{"compound": "aqueous [Pb(C3H4N2)(OH)(H2O)2]⁺", "system": "seesaw, singlet, ligand bound by 1 ring N, protonated at ring N; ligand, in any protonation state: imidazole", "method": "ωB97M-V/SMD//B3LYP-D4 with no outer waters", "partial charge on Pb from IAO population analysis [e]": 1.22, "intrinsic atomic orbital charge on the imidazole ligand [e]": 0.23, "IAO partial charge of the OH ligand [e]": -0.66, "average IAO charge per water ligand [e]": 0.10, "q_IAO(most positive H) [e]": 0.423}
{"compound": "[Pb(SO4)(H2O)3](aq)", "system": "distorted seesaw, singlet, ligand bound by 1 sulfuryl O; ligand, in any protonation state: sulfate", "method": "ωB97M-V/SMD//B3LYP-D4 with no outer waters", "partial charge on Pb from IAO population analysis [e]": 1.38, "IAO charge on the SO4 ligand [e]": -1.58, "average IAO charge per water ligand [e]": 0.07, "q_IAO(most positive H) [e]": 0.422}
{"compound": "aqueous [Pb(HO2)(H2O)4]⁺ ion", "system": "roughly square pyramidal, singlet, ligand bound by 1 O, protonated at O; ligand, in any protonation state: peroxide", "method": "ωB97M-V/SMD//B3LYP-D4 with no outer waters", "partial charge on Pb from IAO population analysis [e]": 1.29, "IAO charge on the HO2 ligand [e]": -0.68, "average IAO charge per water ligand [e]": 0.10, "q_IAO(most positive H) [e]": 0.426}
{"compound": "monoanion [PbCl2(OH)]⁻ in water solution", "system": "singlet trigonal-pyramidal species", "method": "ωB97M-V/SMD//B3LYP-D4 with no outer waters", "partial charge on Pb from IAO population analysis [e]": 1.03, "IAO charge per coordinated Cl (avg.) [e]": -0.68, "IAO partial charge of the OH ligand [e]": -0.68, "q_IAO(most positive H) [e]": 0.362}